Calculated properties

At the HSE06 level, monoclinic ordered RaSr0.5Ca0.5Br4 (C2/m, No. 12) (+3% uniaxial deformation along [010]) shows a theoretical VBM–CBM gap of 5.1 eV.
At the MS-PBEl level, ZrCdGa2 (P4/mmm) shows a DOS within ~0.2 eV of EF of 0.297 states/eV per atom and a mean magnitude of the group velocity on the Fermi surface of 7.793 10⁵ m/s.
According to r2SCAN, tetragonal B5N4P (I-4, No. 82) (+0.8% uniaxial deformation along [001]) has a volume of 7 A^3/atom.
At the r2SCAN+SOC level, Pt3Pd (I4/mmm) shows a volume of 15 A^3/atom.
According to rVV10, triclinic ordered SiSbTe1.5Se1.5 (P1, No. 1) has a bulk modulus B of 28 GPa.
At the HSE06 level, tetragonal ordered Hg0.2Zn0.8S0.2Te0.8 (I-4, No. 82) shows a unit-cell edge length a of 9.597 Å, a lattice constant c of 6.078 Å, a mass per unit volume of 5.960 g/cm^3 and a ⟨dNN⟩ of 2.541 Å.
At the r2SCAN level, trigonal CdHg3Zn2Te6 (P3m1, No. 156) (remark: doubtful: the gap is so narrow that the bands may be inverted) shows a hole effective mass (harmonic mean over directions) of 0.077 m₀.
According to PBEsol, tetragonal ZnHfSb (P4/nmm, No. 129) has a DOS within ~0.2 eV of EF of 0.374 states/eV per atom, a Voigt–Reuss–Hill shear modulus of 47.61 GPa, a modulus of elasticity (Hill average) of 121.4 GPa, a second-order elastic constant C11 of 121.4 GPa, a second-order elastic constant C12 of 65.08 GPa and a second-order elastic constant C13 of 64.32 GPa.